We ran r2SCAN+rVV10 on one Ne atom in normal-density amorphous SiO2 generated by bond switching (at the top of the barrier in one periodic cell's bottleneck, closest contact 2.59 Å between Ne of the gas and O of the glass, opening centred 2.52 Å from the nearest atom of the undisturbed structure) (remark: the glass is a bond-switching model) and found that its highest harmonic normal-mode frequency of the gas species with the glass network fixed is 190 cm^-1 and its 2nd highest harmonic eigenfrequency of the guest with the glass immobilised is 60 cm^-1.